Computed values

With r²SCAN, we obtain for wurtzite GaN with Mg on 4.17% of the cation sites and O on 4.17% of the anion sites (fully relaxed, single Ga46Mg2N46O2 SQS) (remark: not checked against measurements) a √(C33^D/ρ) of 8.05 km/s.